Simulation summary

As1 Ga1 In1 P1 (space group Pm, No. 6), -1.5% biaxial strain in the (100) plane by r2SCAN meta-GGA -> calculated bandgap energy 0.76 eV
Hg3 S2 Te1 (space group I4/mmm, No. 139) by HSE03 -> calculated bandgap energy 0.00 eV
Cd2 Te3 Zn1 (space group Cm, No. 8), Cm order by HSEsol -> calculated bandgap energy 1.62 eV
paraelectric lithium metaniobate by HSE06@PBE -> calculated bandgap energy 4.54 eV [experiment: LiNbO3 (R3c): band gap 4.0 eV (approximate value)]